First-principles data

Calculations on Bi/Mo(211) (single adatom) with r2SCAN+rVV10 (remark: the slab's magnetism may be an artefact) yield an adatom–surface-atom exchange energy of 1.640 eV.
Calculations on a single Si adatom on Ir(100) with r2SCAN+rVV10 yield an adatom–surface-atom exchange energy of 1.078 eV.
With r2SCAN+rVV10, we obtain for Pt/Ag(100) (single adatom) an adatom–surface-atom exchange energy of -0.698 eV.